We ran HSE06 on an O vacancy near the interface of amorphous Al2O3 on ZnO(11-20) (0.6 Å into the ZnO from interface 2, at a site bonded to 1 Al + 3 Zn) (remark: one site in one model; one charge is only metastable; this method missed its lab check) and found that its transition level above valence band of ZnO (+2/+1) is 2.73 eV, its transition level below conduction band of ZnO (+2/+1) is -0.21 eV, its transition level above valence band of amorphous Al2O3 (+2/+1) is 3.33 eV and its transition level below conduction band of amorphous Al2O3 (+2/+1) is 2.10 eV.